Computed values

H-covered Si(001)-2×1, band of the antisymmetric B-H stretch of BH2 bonded to Ge and Si (one mode per cell) at the reacting site after the step BH3(g) + H* → BH2* + H2(g) (at a surface Ge atom next to Si), 2.4 nm² cell | rev-vdW-DF2 (remark: the product may have lower forms) | harmonic wavenumber: 2600 cm-1
ion-pair production in the gas phase (e + Cu(CO)3 → CO⁺ + Cu(CO)2⁻ + e) | PBE0-D3(BJ)//ωB97X-D3(BJ) (remark: not checked against measurements) | thermochemical threshold energy at 0 K: 14.01 eV